formula	case	theory	remark	transition level above valence band of 4H-SiC (+1/0) [eV]
interstitial C near the interface of SiO2 on 4H-SiC(1-100)	5.1 Å into the amorphous SiO2 from interface 2, bonded to 1 O + 1 Si at charge +2, bonded to 1 O + 2 Si at charge -2	HISS	one site in one model; a metastable level in HSE06; includes a wider rearrangement of the stack; the same calculation in HSE06 missed its lab check	1.63